DFT (PBE) gives RhNiAl2 (P4/mmm, No. 123) (ε_[001] = +1.2%, uniaxial) a lowest optical phonon at the zone centre (negative if imaginary) of 143.0 cm⁻¹.
PET-OMat-S (machine-learned potential) gives TaNbC2 (P-6m2, No. 187) a lowest optical phonon at the zone centre (negative if imaginary) of 68.32 cm⁻¹.
DFT (PBE) gives GaN (P63/mmc) (on the lattice of AlN) (remark: doubtful) a lowest optical phonon at the zone centre (negative if imaginary) of 182.6 cm⁻¹.
GFN1-xTB (tight binding) gives beta-CuCl (+3% biaxial strain parallel to (0001)) a lowest optical phonon at the zone centre (negative if imaginary) of 49.37 cm⁻¹.
rev-vdW-DF2 gives Zr2SSe3 (P3m1, No. 156) a lowest optical phonon at the zone centre (negative if imaginary) of 28.25 cm⁻¹.
PET-OMat-S (machine-learned potential) predicts that ZrNb2IrSi4 (Pm) has a lowest optical phonon at the zone centre (negative if imaginary) of 81.38 cm⁻¹.
r2SCAN meta-GGA gives InSb-I (ε_[111] = +1%, uniaxial) a lowest optical phonon at the zone centre (negative if imaginary) of 171.0 cm⁻¹.
PBE+D3(BJ) predicts that WMoS2Se2 (P-6m2, No. 187) (+1% biaxial strain parallel to (0001)) has a lowest optical phonon at the zone centre (negative if imaginary) of 31.56 cm⁻¹.